DFT results

When WNi₂ (space group Immm) is calculated with GGA-PBEsol, the mean atomic volume is 12.0 Å³/atom.